First-principles data

crystal  system  method  remark  result
Cu(111) (clean surface)  reaction RuCp2 → C10H9Ru* + H* (by C-H scission; RuCp2 = bis(cyclopentadienyl)ruthenium), lateral cell area 0.88 nm², under 10 Pa of gas  transition-state theory on optB88-vdW//r2SCAN+rVV10  r2SCAN+rVV10 missed its lab check on sticking probabilities  E_a(from adsorbed state, 250 °C) in the Arrhenius rate law 0.94 eV; log10 of the rate constant from the adsorbed state in s⁻¹ at 250 °C 3.2; log10 of the rate constant of the reverse reaction in s⁻¹ at 250 °C 6.5; decadic logarithm of the reaction probability per incident molecule at 250 °C -7.0
non-crystalline Al2O3 with 7.2 surface OH groups per square nanometer  reaction [C2H5S]* + Mo(CO)6 → [C2H5S]Mo(CO)5* + CO at a full inhibitor layer of ethanethiol (bound by EtSH + OH* → C2H5S* + H2O; 4.5 per nm²), less one molecule per cell,, lateral cell area 1.11 nm², under 10 Pa of gas  transition-state theory on rev-vdW-DF2//r2SCAN+rVV10  not checked against measurements; one patch of a glass that a learned potential made; the slab has a lower form; with estimated vibrations  E_a(from adsorbed state, 250 °C) in the Arrhenius rate law 1.31 eV; log10 of the rate constant from the adsorbed state in s⁻¹ at 250 °C 0.0; log10 of the rate constant of the reverse reaction in s⁻¹ at 250 °C 6.4; decadic logarithm of the reaction probability per incident molecule at 250 °C -12.0
non-crystalline HfO2 with 6.7 surface OH groups per square nanometer  reaction Hf(NMe2)4 → HfC8H24N4(H)* (in which the surface's O-H bond parts, with what it took from the surface in brackets; Hf(NMe2)4 = tetrakis(dimethylamido)hafnium) at a full inhibitor layer of aniline (bound by aniline + OH* → C6H6N* + H2O; 4.2 per nm²), lateral cell area 1.19 nm², under 10 Pa of gas  transition-state theory on HSE06-D3(BJ)//r2SCAN+rVV10  not checked against measurements; one patch of a glass that a learned potential made; with estimated vibrations  E_a(from adsorbed state, 250 °C) in the Arrhenius rate law 1.53 eV; log10 of the rate constant from the adsorbed state in s⁻¹ at 250 °C -5.7; log10 of the site-normalised forward rate (s⁻¹) at 250 °C, reverse step neglected -14.1
β-Si3N4(0001) surface with OH and NH densities of 6.0 and 6.0 nm⁻², respectively  reaction O-H* + HfCp2Me2 → O-Hf(C5H5)2Me* + CH4 (HfCp2Me2 = bis(cyclopentadienyl)dimethylhafnium), lateral cell area 1.50 nm², under 10 Pa of gas  transition-state theory on optB88-vdW//r2SCAN+rVV10  r2SCAN+rVV10 missed its lab check on sticking probabilities; the slab has a lower form  E_a(from adsorbed state, 250 °C) in the Arrhenius rate law 0.30 eV; log10 of the rate constant from the adsorbed state in s⁻¹ at 250 °C 9.1; log10 of the rate constant of the reverse reaction in s⁻¹ at 250 °C -10.8; decadic logarithm of the reaction probability per incident molecule at 250 °C -2.0
bare Ru(0001)  reaction Hf(NMe2)4 → C8H23HfN4* + H* (by C-H scission; Hf(NMe2)4 = tetrakis(dimethylamido)hafnium) at a full inhibitor layer of methoxytrimethylsilane (bound by SiMe3(OMe) → SiC4H11O* + ½ H2; 2.5 per nm²), less one molecule per cell,, 1.57 nm² cell, gas at 10 Pa  transition-state theory on r2SCAN+rVV10  not checked against measurements; a higher saddle may lie on the way; an unconfirmed saddle; the inhibitors move aside, over an unknown barrier; with estimated vibrations  E_a(from adsorbed state, 250 °C) in the Arrhenius rate law 0.29 eV; log10(ν / s⁻¹) of the reaction out of the adsorbed state at 250 °C 13.1; log10 of the rate constant from the adsorbed state in s⁻¹ at 250 °C 10.3; decadic logarithm of the reaction probability per incident molecule at 250 °C 0.0
model native oxide of W: a-WO3, 4.1 OH nm⁻²  reaction O-H* + Ru(tmm)(CO)3 → O-Ru(CO)3(tmm·H)* (Ru(tmm)(CO)3 = tricarbonyl(trimethylenemethane)ruthenium) at a full inhibitor layer of (dimethylamino)trimethylsilane (bound by SiMe3(NMe2) + H* → SiC3H9* + C2H7N; 2.7 per nm²), lateral cell area 1.46 nm², under 10 Pa of gas  transition-state theory on optB88-vdW//r2SCAN+rVV10  not checked against measurements; a higher saddle may lie on the way; one patch of a glass that a learned potential made; with estimated vibrations  E_a(from adsorbed state, 250 °C) in the Arrhenius rate law 2.87 eV; log10 of the rate constant from the adsorbed state in s⁻¹ at 250 °C -14.6; log10 of the rate constant of the reverse reaction in s⁻¹ at 250 °C 12.3; log10 of the site-normalised forward rate (s⁻¹) at 250 °C, reverse step neglected -23.1
clean (100) surface of TiN  reaction Mo(NMe2)4 → C8H23MoN4* + H* (by C-H scission, on the surface's metal atoms; Mo(NMe2)4 = tetrakis(dimethylamido)molybdenum) at a full inhibitor layer of acetic acid (bound by AcOH → C2H3O2* + ½ H2; 5.6 per nm²), lateral cell area 1.78 nm², under 10 Pa of gas  transition-state theory on r2SCAN+rVV10  not checked against measurements; from a constrained structure, not a true saddle; its electronic state is in doubt; with estimated vibrations  E_a(from adsorbed state, 250 °C) in the Arrhenius rate law 3.26 eV; log10(ν / s⁻¹) of the reaction out of the adsorbed state at 250 °C 8.0; log10 of the rate constant from the adsorbed state in s⁻¹ at 250 °C -23.4
hydroxylated monoclinic ZrO2 (-111) surface with a bridging OH density of 4.5 nm⁻²  reaction O-H* + MoCl5 → O-MoCl4* + HCl at a full inhibitor layer of (dimethylamino)trimethylsilane (bound by SiMe3(NMe2) + H* → SiC3H9* + C2H7N; 3.0 per nm²), less one molecule per cell,, lateral cell area 1.33 nm², under 10 Pa of gas  transition-state theory on rev-vdW-DF2//r2SCAN+rVV10  not checked against measurements; from a constrained structure, not a true saddle; with estimated vibrations  E_a(from adsorbed state, 400 °C) in the Arrhenius rate law 0.41 eV; log10 of the rate constant from the adsorbed state in s⁻¹ at 400 °C 10.5; log10 of the rate constant of the reverse reaction in s⁻¹ at 400 °C 10.4; decadic logarithm of the reaction probability per incident molecule at 400 °C 0.0
W(110) (clean surface)  reaction Hf(MeCp)2Me2 → C14H19Hf* + H* (by C-H scission; Hf(MeCp)2Me2 = dimethylbis(methylcyclopentadienyl)hafnium) at a full inhibitor layer of aniline (bound by aniline → C6H6N* + ½ H2; 2.0 per nm²), lateral cell area 1.48 nm², under 10 Pa of gas  transition-state theory on optB88-vdW//r2SCAN+rVV10  not checked against measurements; an unconfirmed saddle; with estimated vibrations  E_a(from adsorbed state, 250 °C) in the Arrhenius rate law 0.74 eV; log10 of the rate constant from the adsorbed state in s⁻¹ at 250 °C 4.2; log10 of the rate constant of the reverse reaction in s⁻¹ at 250 °C 1.9; decadic logarithm of the reaction probability per incident molecule at 250 °C -4.0
Co(0001) (clean surface)  reaction Ru(tmm)(CO)3 → Ru(tmm)(CO)2* + CO* (Ru(tmm)(CO)3 = tricarbonyl(trimethylenemethane)ruthenium) at a full inhibitor layer of acetylacetone (enol) (bound by Hacac → C5H7O2* + ½ H2; 2.7 per nm²), lateral cell area 1.47 nm², under 10 Pa of gas  transition-state theory on rev-vdW-DF2//r2SCAN+rVV10  not checked against measurements; from a constrained structure, not a true saddle; the inhibitors move aside, over an unknown barrier; with estimated vibrations  E_a(from adsorbed state, 250 °C) in the Arrhenius rate law 1.73 eV; log10 of the rate constant from the adsorbed state in s⁻¹ at 250 °C -4.2; log10 of the rate constant of the reverse reaction in s⁻¹ at 250 °C -0.8; log10 of the site-normalised forward rate (s⁻¹) at 250 °C, reverse step neglected -14.5
methylated amorphous SiO2 as a model for SiOCH, with 2.8 Si–CH3 nm⁻² and 1.4 OH nm⁻²  reaction O-H* + Ru(EtCp)2 → O-Ru(EtCp)* + EtCpH (Ru(EtCp)2 = bis(ethylcyclopentadienyl)ruthenium) at a full inhibitor layer of (tert-butyl)(dimethylamino)dimethylsilane (bound by SiMe2(tBu)(NMe2) + H* → SiC6H15* + C2H7N; 0.7 per nm²), lateral cell area 1.45 nm², under 10 Pa of gas  transition-state theory on r2SCAN+rVV10  not checked against measurements; one patch of a glass that a learned potential made; the slab may have a lower form; with estimated vibrations  E_a(from adsorbed state, 250 °C) in the Arrhenius rate law 2.48 eV; log10(ν / s⁻¹) of the reaction out of the adsorbed state at 250 °C 13.2; log10 of the rate constant from the adsorbed state in s⁻¹ at 250 °C -10.7; log10 of the rate constant of the reverse reaction in s⁻¹ at 250 °C 7.3; Arrhenius activation energy for desorption of the gaseous product at 250 °C 1.36 eV; log10 of the product desorption prefactor in s⁻¹ (250 °C) 19.2
amorphous Si2N2O functionalized with NH2 at 1.7/nm², OH at 3.4/nm² and NH at 3.4/nm²  reaction N-H* + PCl3 → N-PCl2* + HCl, lateral cell area 1.18 nm², under 10 Pa of gas  transition-state theory on optB88-vdW//r2SCAN+rVV10  r2SCAN+rVV10 missed its lab check on sticking probabilities; its edge-sharing tetrahedra may be unusually reactive; one patch of a glass that a learned potential made; the saddle covers only part of the step; the slab has a lower form  E_a(from adsorbed state, 250 °C) in the Arrhenius rate law 0.91 eV; log10 of the rate constant from the adsorbed state in s⁻¹ at 250 °C 2.3; decadic logarithm of the reaction probability per incident molecule at 250 °C -8.5
Mo(110) (clean surface)  reaction MoOF4 → MoOF3* + F* at a full inhibitor layer of bis(dimethylamino)dimethylsilane (bound by SiMe2(NMe2)2 → SiC6H17N2* + ½ H2; 2.0 per nm²), lateral cell area 1.54 nm², under 10 Pa of gas  transition-state theory on optB88-vdW//r2SCAN+rVV10  not checked against measurements; its electronic state is in doubt; the inhibitors move aside, over an unknown barrier; with estimated vibrations  E_a(from adsorbed state, 400 °C) in the Arrhenius rate law 0.30 eV; log10 of the rate constant from the adsorbed state in s⁻¹ at 400 °C 11.0; log10 of the rate constant of the reverse reaction in s⁻¹ at 400 °C 9.6; log10 of the site-normalised forward rate (s⁻¹) at 400 °C, reverse step neglected 4.2